- Zn8Al (R-3m, rhombohedral): a calculation of the electrons' pair interaction (RPA screening on LDA's bands) screened Coulomb interaction parameter μ 0.17